Simulation summary

Formula & Symmetry & System & Theory & Result \\
\hline
CaO2 & Immm & (001) surface, 9.1 Å film & hybrid DFT (HSE06) & average nearest-neighbour interatomic distance 1.762 Å; distance between the top and bottom atomic planes of the slab 6.891 Å; minimum interatomic distance 1.465 Å \\
CaZnP (001) & C2/m, #12 & 12.5 Å film & hybrid DFT (HSE06) & average nearest-neighbour interatomic distance 2.620 Å; distance between the top and bottom atomic planes of the slab 9.974 Å; minimum interatomic distance 2.482 Å \\
RaO & - & (11-20)-cut slab, about 12 Å thick, with Ba for the outermost Ra & DFT-PBEsol & average nearest-neighbour interatomic distance 2.594 Å; thickness between the outermost atoms 9.770 Å; minimum distance d_min from a substitution site to any atom in the rest of the slab 2.557 Å \\
HfPd2Au & P4/mmm & (110) surface, 4.8 Å film & DFT (r2SCAN) & average nearest-neighbour interatomic distance 2.678 Å; distance between the top and bottom atomic planes of the slab 2.851 Å; minimum interatomic distance 2.619 Å \\
Au4Ag3Al (110) & P4/mmm, #123 & 8.4 Å film & DFT (r2SCAN) & average nearest-neighbour interatomic distance 2.762 Å; distance between the top and bottom atomic planes of the slab 6.974 Å; minimum interatomic distance 2.612 Å \\
HfTi4MoN6 (100) & C2/m, #12 & 4.5 Å film & DFT (r2SCAN) & average nearest-neighbour interatomic distance 1.964 Å; distance between the top and bottom atomic planes of the slab 3.216 Å; minimum interatomic distance 1.893 Å \\
ZrNb2Mo2 (001) & Cmcm, #63 & 7.0 Å film & DFT (r2SCAN) & average nearest-neighbour interatomic distance 2.698 Å; distance between the top and bottom atomic planes of the slab 4.710 Å; minimum interatomic distance 2.597 Å \\
Sc2Te3 (001) & Fddd, #70 & 18.2 Å film & hybrid DFT (HSE06) & average nearest-neighbour interatomic distance 2.866 Å; distance between the top and bottom atomic planes of the slab 16.68 Å; minimum interatomic distance 2.777 Å \\